First-principles data

| Formula | System | Functional | Remark | Result |
|---|---|---|---|---|
| SnO<sub>2</sub> (P42/mnm) doped on the Sn site at an atomic ratio Nb/(Nb+Sn) of 6.25% (1.7×10²¹ cm⁻³) | periodic neutral impurities, r2SCAN lattice of the undoped host, spin-orbit coupling neglected | r²SCAN | not checked against measurements; dopant states pin the Fermi level, so the carrier count is an estimate | shift of the valence band edge on doping (aligned at the host's cores) -0.025 eV; spectral weight kept by the valence band edge 100 %; share of the valence band edge on Nb 0.0 %; spin splitting of the valence band edge (minority minus majority) -0.002 eV; shift of the conduction band edge on doping (aligned at the host's cores) 0.216 eV; spectral weight kept by the conduction band edge 90 % |
| bulk InP (F-43m) in which Sn substitutes for 6.25% of the In (N_Sn = 1.2×10²¹ cm⁻³) | non-SOC calculation, ordered array of charge-neutral dopants, undoped r2SCAN+rVV10 cell parameters | TASK on r2SCAN geometries | not checked against measurements; its carriers are neither clearly free nor bound | shift of the valence band edge on doping (aligned at the host's cores) -0.047 eV; spectral weight kept by the valence band edge 99 %; share of the valence band edge on Sn 1.0 %; spin splitting of the valence band edge (minority minus majority) 0.033 eV |